Simulation summary

At the DFT (r2SCAN) level, RuNi₃Y₂Ge₄ (P4̄m2, #115) shows a 400–700 nm absorption cross section per volume of a sphere in water in the small-particle limit of 19 μm²/μm³ and a 700–1350 nm absorption cross section per volume of a sphere in water in the small-particle limit of 5.6 μm²/μm³.
According to DFT (r2SCAN), PbAu₂Ca₂ (P4/mbm, #127) has a 400–700 nm absorption cross section per volume of a sphere in water in the small-particle limit of 25 μm²/μm³ and a 700–1350 nm absorption cross section per volume of a sphere in water in the small-particle limit of 4.8 μm²/μm³.
According to r2SCAN+rVV10, Eu3InP3 (Pnma) has a 400–700 nm absorption cross section per volume of a sphere in water in the small-particle limit of 6.5 μm²/μm³ and a 700–1350 nm absorption cross section per volume of a sphere in water in the small-particle limit of 5.8 μm²/μm³.
At the DFT (r2SCAN) level, NbHf₄C₅ (R3̄m, #166) shows a 400–700 nm absorption cross section per volume of a sphere in water in the small-particle limit of 14 μm²/μm³ and a 700–1350 nm absorption cross section per volume of a sphere in water in the small-particle limit of 8.2 μm²/μm³.
According to DFT (r2SCAN), BiCu₄Sr₂Sb₃ (P4̄m2, #115) has a 400–700 nm absorption cross section per volume of a sphere in water in the small-particle limit of 12 μm²/μm³ and a 700–1350 nm absorption cross section per volume of a sphere in water in the small-particle limit of 9.7 μm²/μm³.
According to DFT (r2SCAN), Zn₄AuPd (C2/m, #12) has a 400–700 nm absorption cross section per volume of a sphere in water in the small-particle limit of 22 μm²/μm³ and a 700–1350 nm absorption cross section per volume of a sphere in water in the small-particle limit of 2.1 μm²/μm³.
According to DFT (r2SCAN), Ga₃AuPd₄La₂ (P4̄m2, #115) has a 400–700 nm absorption cross section per volume of a sphere in water in the small-particle limit of 24 μm²/μm³ and a 700–1350 nm absorption cross section per volume of a sphere in water in the small-particle limit of 5.4 μm²/μm³.
According to DFT (r2SCAN), Pd₂TiMg₃ (Fd3̄m, #227) has a 400–700 nm absorption cross section per volume of a sphere in water in the small-particle limit of 14 μm²/μm³ and a 700–1350 nm absorption cross section per volume of a sphere in water in the small-particle limit of 3.9 μm²/μm³.
According to DFT (r2SCAN), Sc6IrAl5 (Cmmm) has a 400–700 nm absorption cross section per volume of a sphere in water in the small-particle limit of 14 μm²/μm³ and a 700–1350 nm absorption cross section per volume of a sphere in water in the small-particle limit of 3.3 μm²/μm³.
At the DFT (r2SCAN) level, Y8C3OSe4 (R-3m) shows a 400–700 nm absorption cross section per volume of a sphere in water in the small-particle limit of 12 μm²/μm³ and a 700–1350 nm absorption cross section per volume of a sphere in water in the small-particle limit of 12 μm²/μm³.
At the DFT (r2SCAN) level, Ba3Cu2Ga3 (C2/m) shows a 400–700 nm absorption cross section per volume of a sphere in water in the small-particle limit of 32 μm²/μm³ and a 700–1350 nm absorption cross section per volume of a sphere in water in the small-particle limit of 6.6 μm²/μm³.
According to DFT (r2SCAN), IrLaC (P4₂/mmc, #131) has a 400–700 nm absorption cross section per volume of a sphere in water in the small-particle limit of 21 μm²/μm³ and a 700–1350 nm absorption cross section per volume of a sphere in water in the small-particle limit of 6.2 μm²/μm³.
At the DFT (r2SCAN) level, In₄Ba₃Ge₄ (Immm, #71) shows a 400–700 nm absorption cross section per volume of a sphere in water in the small-particle limit of 13 μm²/μm³ and a 700–1350 nm absorption cross section per volume of a sphere in water in the small-particle limit of 4.3 μm²/μm³.
According to DFT (r2SCAN), ordered Hf₀.₁₂₅Zr₀.₆₂₅Ti₀.₂₅ (Immm, #71) has a 400–700 nm absorption cross section per volume of a sphere in water in the small-particle limit of 13 μm²/μm³ and a 700–1350 nm absorption cross section per volume of a sphere in water in the small-particle limit of 4.0 μm²/μm³.
According to DFT (r2SCAN), CuGe3P4 (Pmn21) has a 400–700 nm absorption cross section per volume of a sphere in water in the small-particle limit of 8.7 μm²/μm³ and a 700–1350 nm absorption cross section per volume of a sphere in water in the small-particle limit of 6.0 μm²/μm³.
At the r2SCAN+rVV10 level, Mn₂YbSb₂ (P3̄m1, #164) shows a 400–700 nm absorption cross section per volume of a sphere in water in the small-particle limit of 8.7 μm²/μm³ and a 700–1350 nm absorption cross section per volume of a sphere in water in the small-particle limit of 2.8 μm²/μm³.
At the DFT (r2SCAN) level, IrMoVTi (F4̄3m, #216) shows a 400–700 nm absorption cross section per volume of a sphere in water in the small-particle limit of 8.0 μm²/μm³ and a 700–1350 nm absorption cross section per volume of a sphere in water in the small-particle limit of 1.9 μm²/μm³.
According to DFT (r2SCAN), AlPd₃Sr₂Ge₄ (P4̄m2, #115) has a 400–700 nm absorption cross section per volume of a sphere in water in the small-particle limit of 26 μm²/μm³ and a 700–1350 nm absorption cross section per volume of a sphere in water in the small-particle limit of 6.1 μm²/μm³.
According to DFT (r2SCAN), tungsten mononitride (WN) (Pnma, #62) has a 400–700 nm absorption cross section per volume of a sphere in water in the small-particle limit of 12 μm²/μm³ and a 700–1350 nm absorption cross section per volume of a sphere in water in the small-particle limit of 4.6 μm²/μm³.
According to DFT (r2SCAN), RhPdPt6 (P4/mmm) has a 400–700 nm absorption cross section per volume of a sphere in water in the small-particle limit of 11 μm²/μm³ and a 700–1350 nm absorption cross section per volume of a sphere in water in the small-particle limit of 2.0 μm²/μm³.
According to DFT (r2SCAN), La2PdGa3 (Fmmm) has a 400–700 nm absorption cross section per volume of a sphere in water in the small-particle limit of 20 μm²/μm³ and a 700–1350 nm absorption cross section per volume of a sphere in water in the small-particle limit of 7.7 μm²/μm³.
According to DFT (r2SCAN), Ga₅IrU (P4/mmm, #123) has a 400–700 nm absorption cross section per volume of a sphere in water in the small-particle limit of 13 μm²/μm³ and a 700–1350 nm absorption cross section per volume of a sphere in water in the small-particle limit of 4.1 μm²/μm³.
At the DFT (r2SCAN) level, In₂RhRu (Fm3̄m, #225) shows a 400–700 nm absorption cross section per volume of a sphere in water in the small-particle limit of 17 μm²/μm³ and a 700–1350 nm absorption cross section per volume of a sphere in water in the small-particle limit of 8.1 μm²/μm³.
At the DFT (r2SCAN) level, IrMg₅ (C2/m, #12) shows a 400–700 nm absorption cross section per volume of a sphere in water in the small-particle limit of 14 μm²/μm³ and a 700–1350 nm absorption cross section per volume of a sphere in water in the small-particle limit of 4.0 μm²/μm³.